NaSrLaF6 (space group P3) / DD-r²SCANH / calculated largest gap near EF: 12.54 eV / calculated energy separation between the highest filled and lowest empty states: 12.54 eV